Within r2SCAN ΔSCF on r2SCAN+rVV10 geometries, a surface Ti atom (bonded to 5 O, and to F of the adsorbate; 1.7 Å below the adsorbate-free surface's top heavy atom; Ti-O 1.89 to 2.03 Å, Ti-adsorbate F 2.07 Å) beside intact adsorbed MoF6 on hydroxylated anatase TiO<sub>2</sub>(001) slab with 4.7 terminally bound OH per nm² of surface (areal coverage of 0.78 per square nanometer) (remark: its lab check passed, but had no case like this; the real surface's full reconstruction is left out; its calibration, in a metal, may not carry over; at best metastable, as a reacted form is lower; less sure for a transition metal in a compound) is found to have a Ti 2p3/2 binding energy (referenced to the vacuum level of the adsorbate-free surface, calibrated to one measured line) of 463.81 eV.
Within RPBE ΔSCF on r2SCAN+rVV10 geometries, a surface Ti atom (bonded to H and 5 N; 0.1 Å above the adsorbate-free surface's top heavy atom) beside the adsorbed product of the step BH3 → BH2* + H* on clean TiN(100) slab (areal coverage of 0.86 per square nanometer) (remark: its lab check passed, but had no case like this; its calibration, in a metal, may not carry over; the product may have lower forms) is found to have a Ti 2p3/2 core-level binding energy relative to E<sub>F</sub> (calibrated against one experimental peak) of 454.90 eV.